DFT results

1. rutile GeO<sub>2</sub>:Mo (P42/mnm) with Mo_Ge on 4.17% of Ge sites, 1.5×10²¹ cm⁻³, without spin-orbit coupling, periodic arrangement of neutral dopant atoms, undoped bulk r2SCAN cell dimensions: HSE06 on r2SCAN geometries (remark: not checked against measurements) calculated mean E − E<sub>VBM</sub> of the second-lowest majority-spin Mo d level in the gap 1.96 eV, calculated bottom of the second-lowest majority-spin Mo d level in the gap (above the valence band edge) 1.93 eV, calculated top of the second-lowest majority-spin Mo d level in the gap (above the valence band edge) 1.98 eV, filling of the second-lowest in-gap Mo d level (majority spin) 100 %, share on Mo of the second-lowest majority-spin Mo d level in the gap 68 %